DFT results

cubic zirconium vanadium nitride Zr3VN4 (Pm-3m) | PW91 | magnetic moment 0.00 Bohr magnetons per atom
orthorhombic Fe-Pt-Pd-Ni compound FePtPdNi (Pmmm) | DFT (r2SCAN) | magnetic moment 1.26 Bohr magnetons per atom
orthorhombic ruthenium boride RuB4 (Pnnm), 2 GPa | DFT-PBE | average volume per atom 8.2 Å³/atom
orthorhombic niobium zirconium oxide NbZr2O6 (Immm) | DFT-PBE | bulk modulus 244 GPa
Fe2PtNi (Cmmm), +3% biaxial strain in the (010) plane | DFT (LDA) | magnetic moment 1.58 Bohr magnetons per atom
rock-salt LaSb (Fm-3m), +1.5% biaxial strain in the (001) plane | revPBE+D3(BJ)-ATM | strain energy 7.069 meV atom⁻¹ | average in-plane stress (tensile positive) 2.155 GPa
hexagonal zinc tin nitride ZnSnN2 (P-6m2) | DFT-PBEsol (remark: doubtful) | electronic density of states near the Fermi level (within about 0.2 eV) 0.105 states/eV per atom
cubic perovskite CaZrO3, 3 GPa | PBE0@PBE | calculated bandgap 5.98 eV
hexagonal Cu2PBr (P-6m2) | PBE+D3(BJ) | formation energy 0.18 eV per atom
CrVO4-type PVO4 (Cmcm), ferromagnetic | DFT (r2SCAN) | magnetic moment 0.33 Bohr magnetons per atom
NaLiMn4S8 (F-43m), -1% biaxial strain in the (110) plane | DFT-PBEsol (remark: doubtful) | electronic density of states near the Fermi level (within about 0.4 eV) 0.486 states/eV per atom | DOS spin polarization near E_F -85.25 %
Hf2SSeTe2 (P3m1) | PBE+D3(BJ) | average volume per atom 25.9 Å³/atom